Simulation summary

## AgGdOS (P4/nmm, tetragonal), constrained to the GdAgOSe lattice
optB86b-vdW+U results
computed energy band gap: 1.06 eV

## sodium lithium rhodium telluride NaLi$_{2}$Rh$_{3}$Te$_{6}$ (R$\bar{3}$, rhombohedral)
PBEsol results
polycrystalline shear modulus in the Voigt-Reuss-Hill approximation: 25.04 GPa
aggregate Young's modulus Y (VRH): 63.55 GPa
elastic modulus C$_{11}$: 115.3 GPa
elastic modulus C$_{12}$: 43.34 GPa
elastic modulus C$_{13}$: 32.62 GPa
elastic modulus C$_{33}$: 38.33 GPa

## LaPdP (P63/mmc)
vdW-DF3-opt2 results
V/N: 20.9 Å^3/atom

## yttrium scandium gold germanide YScAu$_{2}$Ge$_{2}$ (P3m1, trigonal)
PBEsol results
heat of formation: -0.86 eV/atom

## intermetallic Sr$_{2}$In$_{6}$Cd (P$\bar{3}$m1, trigonal)
PBEsol results
mean density of states in a window of roughly ±0.2 eV centred on E$_{F}$: 0.437 states/eV per atom

## intermetallic Ba$_{2}$In$_{5}$Al$_{3}$ (P$\bar{4}$m2, tetragonal), ε$_{biax}$ = +0.75% in the (001) plane
r2SCAN results
remark: doubtful
mean density of states in a window of roughly ±0.2 eV centred on E$_{F}$: 0.295 states/eV per atom

## Hg2ZnTe3 (P-3m1)
PET-OMAD-S (machine-learned potential) results
heat of formation: -0.09 eV/atom

## potassium scandium indium oxide K$_{2}$ScInO$_{4}$ (P$\bar{6}$m2, hexagonal), ε$_{biax}$ = +1% in the (0001) plane
r2SCAN results
computed minimum direct band gap: 2.970 eV

## intermetallic Hf$_{3}$Ti$_{3}$Ni$_{4}$Zn$_{2}$ (I4mm, tetragonal), I4mm site ordering, fraction of unlike pairs = 78%
OFR2 results
mean density of states in a window of roughly ±0.4 eV centred on E$_{F}$: 1.139 states/eV per atom

## Zr4PtSi4 (C2/m)
AM05 results
mean density of states in a window of roughly ±0.2 eV centred on E$_{F}$: 0.526 states/eV per atom

## La$_{3}$AsS$_{3}$ (P2$_{1}$/m, monoclinic)
PBEsol results
V/N: 28.0 Å^3/atom

## SiGe$_{5}$N$_{8}$ (Pm, monoclinic)
GW (G0W0 from r2SCAN) results
computed minimum direct band gap: 4.631 eV

## mercury fluoride HgF (I4/mmm, tetragonal), at p = 0.5 GPa
r2SCAN+D3(BJ) results
remark: without LO-TO splitting
highest optical phonon frequency at Γ: 336 cm⁻¹

## molybdenum cobalt boride MoCo$_{3}$B$_{2}$ (P6/mmm, hexagonal), constrained to the NbCo$_{3}$B$_{2}$ lattice
TASK results
remark: doubtful
net magnetic moment μ: 0.26 Bohr magnetons per atom

## cubic VPbO$_{3}$ (Pm$\bar{3}$m, cubic)
HSE06 results
net magnetic moment μ: 0.20 Bohr magnetons per atom

## silver oxide Ag$_{3}$O$_{2}$ (R$\bar{3}$m, rhombohedral)
r2SCAN-L results
V/N: 16.8 Å^3/atom